Calculated properties

LuGaAl2S6 in R3m by LDA -> formation energy per atom -1.29 eV per atom
CdZn2O3 in P31m by CAM-B3LYP -> calculated band gap 4.78 eV